Computed values

the (11-20) CaMg2AsSb surface (P3m1, #156) (film thickness 6.7 Å) was studied in r2SCAN+rVV10 (remark: doubtful: it includes the strain energy of another functional's geometry), where its E_surf equals 0.91 J/m2.